Computed values

* Ga vacancy (V_Ga) near the heterojunction of pseudomorphic Al0.5Ga0.5N with GaN(0001), 3.6 Å into the GaN from interface 1, the Ga face, (0001), of GaN against Al0.5Ga0.5N, at a site bonded to 4 N: HSE06 (remark: one site in one model; a metastable level; the defect moves or rebonds away from this site; this method missed its lab check) transition level above valence band of GaN (+3/+2) 0.92 eV, transition level below conduction band of GaN (+3/+2) 2.29 eV, transition level above valence band of Al0.5Ga0.5N (+3/+2) 1.35 eV, transition level below conduction band of Al0.5Ga0.5N (+3/+2) 2.80 eV